DFT results

When an ultrathin sheet of MoSe₄Ta (in-plane uniaxial ε = +3%, ⊥ shortest lattice translation) is calculated with DFT (PBE), the D(E) averaged from about 0.2 eV below to about 0.2 eV above EF is 0.546 states/eV per atom, the E(ε) − E(0) is 8.746 meV/atom and the σ2D (uniaxial, tensile positive) is 2.675 N/m.
We ran rev-vdW-DF2 on PbZnBiCl [P-6m2] (-1% biaxial strain in the (0001) plane) and found that its D(E) averaged from about 0.2 eV below to about 0.2 eV above EF is 0.279 states/eV per atom and its average in-plane stress (σxx + σyy)/2 (tensile > 0) is -0.973 GPa.
When fcc Cs is calculated with PBE+D3(BJ), the D(E) averaged from about 0.2 eV below to about 0.2 eV above EF is 1.102 states/eV per atom, the ⟨vF⟩ is 6.291 10⁵ m/s and the total energy with respect to the body-centered cubic phase is 2.36 meV/atom.
When MnZn [Pm-3m] (-1% biaxial strain in the (110) plane) is calculated with r2SCAN meta-GGA, the D(E) averaged from about 0.2 eV below to about 0.2 eV above EF is 0.491 states/eV per atom, the ⟨vF⟩ is 6.140 10⁵ m/s, the spin polarization P close to the Fermi level is -41.91 % and the highest spin magnetic moment among all atomic sites is 3.846 μB. Measurements on unstrained Mn0.50Zn0.50 (alloy, β1, CsCl type, Pm-3m) find an ordered moment of 3.4 μB (for Mn, canted, total Mn moment, neutron diffraction).
We ran DFT-LDA on Ga₂NP [P3m1] and found that its D(E) averaged from about 0.2 eV below to about 0.2 eV above EF is 0.091 states/eV per atom.
We ran r2SCAN meta-GGA on KO₆Pb₂Sc [Amm2] (external pressure of 4 GPa) (remark: doubtful) and found that its D(E) averaged from about 0.2 eV below to about 0.2 eV above EF is 0.019 states/eV per atom.
We ran DFT (PBE) on Zr2Ta3C5 [R-3m] and found that its D(E) averaged from about 0.2 eV below to about 0.2 eV above EF is 0.272 states/eV per atom.
When Au₃Cu₃Sb₂ [Pmm2] is calculated with revPBE, the D(E) averaged from about 0.2 eV below to about 0.2 eV above EF is 0.337 states/eV per atom.
We ran rVV10 on ordered Zr₀.₄Ti₀.₆N [C2/m] and found that its D(E) averaged from about 0.2 eV below to about 0.2 eV above EF is 0.425 states/eV per atom.
When InN₂Zr₂ [I4/mmm] (external pressure of 2 GPa) is calculated with WC, the D(E) averaged from about 0.2 eV below to about 0.2 eV above EF is 0.509 states/eV per atom.
When Pb₄Pt [P4/nbm] (-2.25% equibiaxial strain in (100)) is calculated with DFT (PBEsol), the D(E) averaged from about 0.2 eV below to about 0.2 eV above EF is 0.473 states/eV per atom, the E(ε) − E(0) is 6.699 meV/atom and the average in-plane stress (σxx + σyy)/2 (tensile > 0) is -1.947 GPa.
We ran PW91 on L21 Cu₂InLu and found that its D(E) averaged from about 0.2 eV below to about 0.2 eV above EF is 0.355 states/eV per atom and its ⟨vF⟩ is 7.189 10⁵ m/s.
We ran SCAN on SnGe3 [P63mc] (+3% uniaxial strain along [0001], other dimensions held) and found that its D(E) averaged from about 0.2 eV below to about 0.2 eV above EF is 0.060 states/eV per atom.
When face-centered cubic Ir is calculated with DFT (PBEsol), the D(E) averaged from about 0.2 eV below to about 0.2 eV above EF is 0.898 states/eV per atom, the ⟨vF⟩ is 8.019 10⁵ m/s and the melting temperature is 2627 K. Measurements on it find a melting point of 2720 K (IPTS-68 scale).
When BInLa₃ [Pm3̄m] is calculated with DFT (PBE), the D(E) averaged from about 0.2 eV below to about 0.2 eV above EF is 1.024 states/eV per atom, the polycrystalline shear modulus in the Voigt-Reuss-Hill approximation is 23.14 GPa, the Hill-averaged Young's modulus is 59.28 GPa, the elastic stiffness coefficient c11 is 74.04 GPa, the elastic stiffness coefficient c12 is 30.53 GPa and the elastic stiffness coefficient c44 is 24.12 GPa.
We ran DFT (PBEsol) on ZrTaTi2Si4 [Cmmm] (-1% uniaxial strain along [100]) and found that its D(E) averaged from about 0.2 eV below to about 0.2 eV above EF is 0.574 states/eV per atom, its E(ε) − E(0) is 0.839 meV/atom and its stress along the uniaxial loading direction (positive for tension) is -1.497 GPa.
We ran r2SCAN meta-GGA on Cu₂S₂Tl [I4/mmm] and found that its D(E) averaged from about 0.2 eV below to about 0.2 eV above EF is 0.567 states/eV per atom.
We ran DFT (PBEsol) on PtNiGeSi [Pmc21] and found that its D(E) averaged from about 0.2 eV below to about 0.2 eV above EF is 0.253 states/eV per atom.
When Ni₃PbS₂Sn [R3̄m] (+1.2% equibiaxial strain in (0001)) is calculated with DFT (PBE), the D(E) averaged from about 0.2 eV below to about 0.2 eV above EF is 0.521 states/eV per atom, the E(ε) − E(0) is 1.180 meV/atom and the average in-plane stress (σxx + σyy)/2 (tensile > 0) is 1.081 GPa.
When AgCuSn [I4/mmm] is calculated with BLYP, the D(E) averaged from about 0.2 eV below to about 0.2 eV above EF is 0.318 states/eV per atom.
When NbNi₂PtSi₄ [Pm] is calculated with revTPSS, the D(E) averaged from about 0.2 eV below to about 0.2 eV above EF is 0.411 states/eV per atom.
We ran DFT (PBE) on hexagonal Si₂V (+2% equibiaxial strain in (0001)) and found that its D(E) averaged from about 0.2 eV below to about 0.2 eV above EF is 0.562 states/eV per atom.
We ran DFT (PBEsol) on an ultrathin sheet of SnTaTe₆Ti and found that its D(E) averaged from about 0.2 eV below to about 0.2 eV above EF is 0.367 states/eV per atom.
We ran r2SCAN meta-GGA on hcp Cu and found that its D(E) averaged from about 0.2 eV below to about 0.2 eV above EF is 0.308 states/eV per atom and its ⟨vF⟩ is 10.44 10⁵ m/s.